{"formula": "yttrium nickel phosphide (YNi2P2)", "sg": "No. 139", "case": "(101) facet, terminated by P over Ni", "xc": "r2SCAN meta-GGA", "displacement of surface phosphorus atoms away from the middle of the slab [Å]": -0.04}